Calculated properties

r2SCAN+rVV10 predicts that rhombohedral sodium actinium plutonium sulfide (Na4Ac3PuS8) (space group #166) has an onset of opposite-spin states below the top of the valence band of 1.40 eV and a width of the fully spin-polarized energy window above the CBM of 0.70 eV. r2SCAN+U predicts that orthorhombic potassium manganese oxide (K2MnO4) (space group #62) has an onset of opposite-spin states below the top of the valence band of 1.53 eV and a width of the fully spin-polarized energy window above the CBM of 0.92 eV. r2SCAN+U gives rhombohedral CaFe2Ti2(PO4)6 (space group #146) an onset of opposite-spin states below the top of the valence band of 0.12 eV and a width of the fully spin-polarized energy window above the CBM of 1.75 eV. r2SCAN+U predicts that Cr2(PO4)(P2O7) (space group C2/c) has an onset of opposite-spin states below the top of the valence band of 0.79 eV and a width of the fully spin-polarized energy window above the CBM of 3.28 eV.